Simulation summary

Crystal & Space group & Case & Method & Remark & Result \\
\hline
amorphous ternary oxide containing indium and zinc in a mole ratio of 2 to 1 & - & O atom (bonded to 2 In and 2 Zn at 1.93 to 2.19 Å), melt-quench model no. 5, without defects & HSE06 on r²SCAN geometries & such values missed their lab check; a learned potential made the glass & oxygen-17 quadrupolar coupling C_Q -1.92 MHz \\
Rh(100) slab, initially bare, with S surface coverage of 0.9 atoms per square nanometre & - & removal of one surface atom as Rh(g), surface unit cell of 1.15 nm² & rev-vdW-DF2//r²SCAN+rVV10 & not checked against measurements; an upper bound & lowest-energy removal cost among the sites examined, any ligands taken off the surface 7.03 eV \\
alpha-aluminum(III) oxide & R-3c & La dopant on an Al site complexed with an interstitial H atom, charge 0, spin 1/2, about C1 symmetry, nucleus: H with 2 Al at 1.90 to 2.02 Å, 6 O at 1.97 to 2.15 Å and 1 La at 2.82 Å, part of the defect and with the most spin & HSE06 & this charge is never the stable one & weakest principal component of the ¹H hyperfine interaction 1395 MHz; ¹H A-tensor principal component of second-largest magnitude 1400 MHz; ¹H HFC Azz (principal value of largest magnitude) 1419 MHz \\
amorphous ternary oxide containing indium and zinc in a mole ratio of 1 to 1 & - & O atom (bonded to 1 In and 3 Zn; 2.94 Å from the defect) at an O vacancy holding one H (charge +1; as H on metal; the missing O was bonded to 3 In; nearest metals In at 1.9 Å, In at 2.3 Å, In at 2.6 Å, Zn at 3.3 Å and Zn at 3.3 Å) & LAK on r²SCAN geometries & such values missed their lab check; a learned potential made the glass; includes a lasting rearrangement of the glass & oxygen-17 quadrupolar coupling C_Q 1.89 MHz \\
Cu & Fm-3m & solute Sb on the (111) surface, unreconstructed, with the A step (close-packed, with a square microfacet), on the vicinal (557) surface with terraces 12.4 Å wide, one Sb per 7.6 Å of step, relative to Sb in place of a top-layer Cu atom in the terrace's middle & PBEsol & not checked against measurements & E_site (solute replacing Cu at the step edge) -0.40 eV; site energy of the solute embedded in the lower terrace in place of a top-layer copper atom at the step foot 0.43 eV; site energy E_site as an adatom attached to the step edge (bulk reference for the extra host Cu atom) -0.21 eV; site energy as a terrace adatom (extra Cu atom referenced to the bulk) 0.64 eV \\
W(CH3)6* dissociation to W(CH2)(CH3)5* + H* on the (112) face of Si-terminated tetragonal WSi2 carrying 4.8 CH3 per nm² & - & 1.24 nm² surface supercell & r²SCAN+rVV10//rev-vdW-DF2 & the same calculation in rev-vdW-DF2 missed its lab check on clean surfaces' barriers; a lower path, on which other bonds change too, may exist & reaction barrier measured from the adsorbed reactant 2.35 eV; ETS relative to the gas-phase reactant 1.96 eV \\
β-Si3N4 & P63/m & Ge on Si's site next to O on N's site, in its lowest form at each charge & DD-r²SCAN & not checked against measurements & min eig(Pij), elastic dipole tensor, q = +1, EF − E_VBM = 0 (positive for expansion) 3.6 eV; elastic dipole tensor, middle principal component, q = +1, EF at VBM, positive if the defect expands the lattice 5.0 eV; largest principal elastic dipole component, q = +1, Fermi level referenced to and set at the VBM (positive sign for lattice dilation) 5.0 eV \\
monoclinic zirconium(IV) oxide & P21/c & Cl dopant on an O site complexed with an Y dopant on a Zr site, charge 0, on the O site with 3 Zr at 2.05 to 2.16 Å, atom: Zr with 6 O at 2.05 to 2.28 Å and 1 Cl at 2.44 Å, 2.4 Å from the defect & r2SCAN & - & Zr Bader charge q (ground state) 2.60 e; Zr Bader charge variation ΔQ with respect to the perfect lattice -0.06 e \\
the aqueous cleavage of the Si-N bond of Si(NHSiH3)(NH2)2-NH2 (a cluster model of silicon nitride) by OH⁻ with N(CH3)4⁺ & - & 3 further explicit waters, etchant at 1 mol/L, its parts already together, associative path & PBE0-D3(BJ)/SMD//B3LYP-D4 & this method missed its lab check & Gibbs free energy of association of the separated reactants into the reactant complex at 25 °C 13.9 kJ mol⁻¹; free energy of the Si–O bond-forming transition state TS1 relative to the isolated reactants at 25 °C 67.5 kJ mol⁻¹; Gibbs energy change from the separated reactants to the first intermediate (adduct) at 25 °C 33.8 kJ mol⁻¹; second-intermediate free energy referenced to the free reactants (adduct, 25 °C) 13.9 kJ mol⁻¹; ΔG(INT3, adduct) vs. separated reactants at 25 °C 19.0 kJ mol⁻¹; ΔGPC relative to isolated reactants (T = 25 °C) -46.1 kJ mol⁻¹ \\
Fe on Ga's site with added H near the interface of Al2O3 on GaN(0001) & - & in the GaN, 3.4 Å away from interface 1 with Al2O3, gallium face (0001) & r2SCAN & one site in one model; not checked against measurements & passivation reaction energy relative to H2 molecules, with the Fermi level at GaN midgap (negative if exothermic) 0.61 eV \\
cubic BAs & F-43m & Bi on As's site & DD-RSH-CAM & - & nearest-neighbour Bi–B distance, charge state 0 2.23 Å; Bi off-site displacement, q = 0 0.01 Å \\
NiAl (nickel monoaluminide) & Pm-3m & [001] shear on (110) at fixed hydrostatic p = 4 GPa, other σij relaxed, σ and ε taken with respect to the unsheared state at p & r2SCAN & - & lowest phonon frequency on a small supercell's q-grid at shear strain γ = 14% (zone-center acoustic modes omitted, negative for an unstable mode) 2.46 THz; lowest phonon frequency on a small supercell's q-grid at shear strain γ = 17.5% (zone-center acoustic modes omitted, negative for an unstable mode) 1.45 THz \\